First-principles data

r2SCAN meta-GGA gives Ca3Ni7Be2 (R-3m) a ρ_calc of 5.56 g/cm^3, an energy relative to competing phases of 39 meV atom⁻¹, an atomization energy per atom of 4.06 eV per atom and a total DOS at the Fermi energy of 0.65 per eV per atom.